Computed values

At the PBEsol on r²SCAN geometries level, Si_Ti in a-TiSi (site-averaged) (remark: not checked against measurements; a learned potential made the glass; some hops differ from the host atom's; sites were chosen for an easy hop of the host's atom) shows a solute–vacancy binding energy for an adjacent Ti vacancy (positive = attraction) of -0.23 eV and a ΔQ relative to Ti self-diffusion (ΔEm − Eb, vacancy mechanism, Eb > 0 for attraction) of -0.29 eV.